First-principles data

InGa3O6 [Cm]
functional: G0W0@r2SCAN (with r2SCAN's spin-orbit coupling added)
calculated smallest direct gap from G0W0 with spin-orbit coupling: 4.17 eV
calculated difference between the direct and fundamental band gaps (G0W0+SOC): 0.28 eV

CrBi8Sb3S16Br4 [C2/m, No. 12]
functional: r2SCAN+rVV10
atomic volume: 24.1 Å^3/atom

HfAs2 [P4/nmm, No. 129]
functional: r2SCAN
compression modulus: 122 GPa

Mg2Na2O3(10-2) surface [P21/c, No. 14]
functional: r2SCAN
surface energy σ: 0.80 J m-2

Pd15MnSe32 [P-1, No. 2]
functional: r2SCAN
compression modulus: 51 GPa

TiBi8Y7Sr16O48 [P1, No. 1]
functional: r2SCANh
remark: the magnetic order is undecided
largest site-resolved magnetic moment: 0.16 μB
Js: 0.01 T

Y36Mo5TeO72 [P-1]
functional: r2SCAN
ρ: 5.36 g/cm^3
energy above the lowest-energy combination of other phases: 0 meV atom⁻¹
cohesive energy Ec: 6.90 eV per atom

CrTi7C16O48 [P-1, No. 2]
functional: HSE06
calculated Eg: 2.03 eV